First-principles data

the Sn(101)/1L-PdSe2 contact was studied in r²SCAN+rVV10 with HSE06 band edges (remark: this method failed a lab check: a barrier's change between two contacts, against spectra), where its electron barrier equals 0.660 eV and its hole barrier equals 1.58 eV.